{"compound": "trigonal ordered Sn0.25Ge0.75", "space_group": "P3m1, trigonal", "system": "-3% uniaxial deformation along [11-20], cell otherwise fixed", "method": "r²SCAN+D3(BJ)", "theoretical VBM–CBM gap [eV]": 0.00}
{"compound": "monoclinic HgCu2GeSe3Te", "space_group": "Cm, monoclinic", "method": "r2SCAN", "density [g/cm³]": 6.471, "average nearest-neighbor distance ⟨d_NN⟩ [Å]": 2.466, "length of lattice vector a [Å]": 8.350, "b-axis length [Å]": 8.323, "length of lattice vector c [Å]": 6.981, "lattice angle β of the conventional cell [°]": 126.0}